DFT results

formula	symmetry	system	theory	remark	result
hexagonal Al3CoLa3Si2	P-62m, #189	-	r2SCAN	-	formation energy -0.58 eV/atom
trigonal HgCd2SeTe2	P3m1, #156	neutral vacant Te site (site 3 of 4), 36 atoms per supercell	AK13	-	calculated largest gap near EF 1.084 eV; calculated HOMO-LUMO energy gap ΔEHL 1.084 eV
Mg2C	Fm-3m	(110) surface, 7.7 Å film	TASK	-	EA 2.72 eV
cubic STO	Pm-3m, #221	Mo-on-Ti substitution, 1 in every 8 substituted	r2SCAN	doubtful: the moment doesn't fit the electron count, so bands are partly filled on this k-mesh	total spin moment per cell 1.333 μ_B; maximum atom-resolved spin moment 0.643 μ_B
Pd8SnSb2	C2/m	-	PBEsol	-	formation energy -0.46 eV/atom
tetragonal Cu3AsS4	I-42m, #121	Ga-on-As substitution, 1 in every 5 substituted	r2SCAN	-	N(E) within ~0.4 eV of EF 0.356 states/eV per atom
tetragonal Ni5Pt4Mn	P4/m, #83	-	PBEsol	-	formation energy -0.12 eV/atom
monoclinic MnGeSe4	P2/m, #10	two-dimensional (2D) nanosheet, layer number N = 1	HSE06	-	magnetization M 0.46 Bohr magnetons per atom
trigonal SnGa2Co2	P-3m1, #164	(0001) slab, 9.7 Å thick film	MACE-MPA-0 (machine-learned potential)	-	surface energy 1.42 J/m²
orthorhombic NiRh4Sr2Sb3	C222, #21	-	PBEsol	-	N(E) within ~0.4 eV of EF 0.782 states/eV per atom; spin polarisation of the electronic states near the Fermi level -7.59 %; maximum atom-resolved spin moment 0.418 μ_B
Sc2ZnAl2	P4/mbm	-	PBEsol	-	N(E) within ~0.4 eV of EF 0.536 states/eV per atom
tetragonal In8La2Sr3Ba3	I4/mmm, #139	-	PBEsol	-	formation energy -0.46 eV/atom